{"compound": "V_O defect in the interface region of a-La2O3 on a-HfO2", "system": "interface 2, depth 3.2 Å into a-HfO2, 3 hafnium neighbors", "method": "HSE06 hybrid DFT", "remark": "one site in one model; not converged with the cell's size; a lower structure may be missing; this method missed its lab check", "+2/0 CTL referenced to the VBM of amorphous La2O3 [eV]": 3.46, "trap depth below the conduction band of amorphous La2O3, +2/0 transition [eV]": 1.26, "+2/0 CTL referenced to the VBM of amorphous HfO2 [eV]": 4.21, "trap depth below the conduction band of amorphous HfO2, +2/0 transition [eV]": 1.35}
{"compound": "V_O defect in the interface region of a-La2O3 on a-SiO2", "system": "interface 1, depth 3.1 Å into a-La2O3, 4 lanthanum neighbors", "method": "HISS", "remark": "one site in one model; a lower structure may be missing; the same calculation in HSE06 missed its lab check", "+2/+1 CTL referenced to the VBM of amorphous La2O3 [eV]": 4.29}